Calculated properties

When gaseous Ga(C8H14NO)Cl2 (C8H14NO has SMILES CC([O-])=CC(C)=NC(C)C) (from the crystal with space group P21/c, 4 formula units per primitive cell) is calculated with rev-vdW-DF2, the dipole moment magnitude is 6.98 D, the ⟨Ga–Cl⟩ is 2.165 Å, the ⟨Ga–O⟩ is 1.888 Å and the ⟨Ga–N⟩ is 1.954 Å.
When gaseous Hf(CH3)I3 is calculated with ωB97X-D3(BJ), the magnitude of the dipole moment is 1.00 D.
When gaseous GeMe(CF3) (name: methyl(trifluoromethyl)germanium) is calculated with ωB97M-V without VV10//ωB97X-D3(BJ), the permanent electric dipole moment is 2.75 D.
We ran rev-vdW-DF2 on gaseous GaC4Cl2H10NO, the monomer of Ga2(dmae)2Cl4 (from the crystal with space group P21/c, 2 formula units per primitive cell) and found that its dipole moment magnitude is 7.03 D and its lowest harmonic vibrational frequency is 33 cm^-1.
When gaseous NbCl5(AsH3) (name: (arsine)pentachloroniobium) is calculated with ωB97M-V without VV10//ωB97X-D3(BJ), the permanent electric dipole moment is 3.29 D.
We ran scalar-relativistic r2SCAN on an isolated pair of neutral Ti and Nb atoms (lowest electronic state found, positive if the Nb end is positive) and found that its dipole moment function μ(R) at R = 1.2 Å is 0.20 D, its dipole moment function μ(R) at R = 1.3 Å is -0.20 D, its dipole moment function μ(R) at R = 1.4 Å is -0.51 D, its dipole moment function μ(R) at R = 1.5 Å is -0.72 D, its dipole moment function μ(R) at R = 1.6 Å is -0.77 D and its dipole moment function μ(R) at R = 1.8 Å is -0.69 D.
We ran scalar-relativistic r2SCAN on a two-atom system of uncharged Al and Si in free space (μ < 0 if Si is δ−, lowest-energy electronic solution found) and found that its dipole moment function μ(R) at R = 0.4 Å is 0.13 D, its dipole moment function μ(R) at R = 0.45 Å is 0.15 D, its dipole moment function μ(R) at R = 0.5 Å is -1.54 D, its dipole moment function μ(R) at R = 0.6 Å is -0.55 D, its dipole moment function μ(R) at R = 0.7 Å is -0.64 D and its dipole moment function μ(R) at R = 0.8 Å is -0.73 D.
When gaseous SiCl3(hfac) (hfac: hexafluoroacetylacetonato) is calculated with PBE0-D3(BJ), the permanent electric dipole moment is 0.97 D, the E(HOMO) is -8.72 eV, the calculated HOMO-LUMO separation is 5.58 eV, the E_ZPE is 192.7 kJ mol⁻¹, the standard entropy S° at 298 K is 575 J/(mol K) and the harmonic ν̃ of the most intense IR band is 1244 cm^-1.
When gaseous Zn(dmap)2 (dmap: 1-dimethylamino-2-propoxo) is calculated with PBE0-D3(BJ), the permanent electric dipole moment is 3.75 D, the E(HOMO) is -6.10 eV, the calculated HOMO-LUMO separation is 5.75 eV, the E_ZPE is 904.5 kJ mol⁻¹, the standard entropy S° at 298 K is 575 J/(mol K) and the harmonic ν̃ of the most intense IR band is 3002 cm^-1.
When gaseous WBr3 is calculated with PBE0-D3(BJ), the permanent electric dipole moment is 0.00 D, the E(HOMO) is -6.51 eV, the calculated HOMO-LUMO separation is 3.42 eV, the E_ZPE is 6.1 kJ mol⁻¹, the standard entropy S° at 298 K is 377 J/(mol K) and the harmonic ν̃ of the most intense IR band is 295 cm^-1.
We ran scalar-relativistic r2SCAN on an isolated pair of neutral Si and Se atoms (lowest electronic state found, positive if the Se end is positive) and found that its dipole moment function μ(R) at R = 1.1 Å is 1.37 D, its dipole moment function μ(R) at R = 1.2 Å is 1.13 D, its dipole moment function μ(R) at R = 1.3 Å is 0.93 D, its dipole moment function μ(R) at R = 1.4 Å is 0.75 D, its dipole moment function μ(R) at R = 1.5 Å is 0.55 D and its dipole moment function μ(R) at R = 1.6 Å is 0.31 D.
We ran PBE0-D3(BJ) on gaseous Al(SiMe3)3 and found that its permanent electric dipole moment is 0.13 D, its E(HOMO) is -6.03 eV, its calculated HOMO-LUMO separation is 4.02 eV, its E_ZPE is 876.9 kJ mol⁻¹, its standard entropy S° at 298 K is 721 J/(mol K) and its harmonic ν̃ of the most intense IR band is 855 cm^-1.
We ran PBE0-D3(BJ) on gaseous MoHBr4 and found that its permanent electric dipole moment is 0.28 D, its E(HOMO) is -7.01 eV, its calculated HOMO-LUMO separation is 2.79 eV, its E_ZPE is 30.2 kJ mol⁻¹, its standard entropy S° at 298 K is 421 J/(mol K) and its harmonic ν̃ of the most intense IR band is 296 cm^-1.
When gaseous TaF3 is calculated with PBE0-D3(BJ), the dipole moment (magnitude) is 0.00 D, the HOMO energy (E_HOMO) is -5.94 eV, the calculated HOMO/LUMO gap, ΔE(H-L) is 3.76 eV, the ZPVE is 16.0 kJ mol⁻¹ and the standard entropy S° at 298 K is 306 J/(mol K).
When an isolated pair of neutral Ga and In atoms (lowest electronic state found, positive if the In end is positive) is calculated with scalar-relativistic r2SCAN, the dipole moment function μ(R) at R = 0.7 Å is -1.79 D, the dipole moment function μ(R) at R = 0.8 Å is -0.94 D, the dipole moment function μ(R) at R = 0.9 Å is -0.14 D, the dipole moment function μ(R) at R = 1 Å is -0.23 D, the dipole moment function μ(R) at R = 1.1 Å is -0.37 D and the dipole moment function μ(R) at R = 1.2 Å is -0.17 D.
When gaseous PCl2(NCO) (name: dichloro(isocyanato)phosphine) is calculated with ωB97M-V without VV10//ωB97X-D3(BJ), the permanent electric dipole moment is 0.69 D.